Calculated properties

1. In$_3$PdIr$_2$Mg$_3$, (10-10) film, about 13 Å thick (on the ordered crystal's own axes), with Hg for the outermost In: r²SCAN WF 4.16 eV